Ba$_{2}$FeO$_{3}$F (space group P4/nmm, no. 129) by r²SCAN+U and HSE06 → optical dielectric constant 3.84, ionic permittivity 12.3, index of refraction 1.96, Δn 0.149, normal-incidence reflectivity from ε$_{∞}$ 0.105, electronic dipole polarizability 12.9 Å³ per formula unit
Cd$_{4}$TeSe$_{3}$ (space group P$\bar{4}$3m, no. 215), holes by r²SCAN + SOC (remark: The undoped crystal's own electrons and holes change the coefficient by 10 μV/K or more up to 10¹⁸ per cm³ at 900 K, and the second set's often at heavier doping and lower temperature too. Those values hang on the gap, and on giving electrons and holes the same relaxation time. r2SCAN usually makes a gap too narrow. HSE06 gives these bands a gap of 1.21 eV) → maximum power factor divided by relaxation time at room temperature 6.3 ×10¹⁰ W/(m K² s), maximum power factor divided by relaxation time at 600 K 20 ×10¹⁰ W/(m K² s), maximum power factor divided by relaxation time at 900 K 40 ×10¹⁰ W/(m K² s)
Ca6VN5 (space group P63/mcm) by DFT-r2SCAN → 1D u$_{rms}$(Ca) at 298 K 0.100 angstrom, 1D u$_{rms}$(V) at 298 K 0.076 angstrom, 1D u$_{rms}$(N) at 298 K 0.103 angstrom
In$_{8}$As$_{7}$P (space group F$\bar{4}$3m, no. 216) by r²SCAN+rVV10 → rate of change of the top mode's frequency with pressure 7.1 cm-1/GPa, mode Grüneisen parameter γ of the highest optical phonon 1.46, minimum of −∂ln ω$_{i}$/∂ln V over modes with ω$_{i}$ ≥ 50 cm-1 -2.2, bulk modulus (K) 61 GPa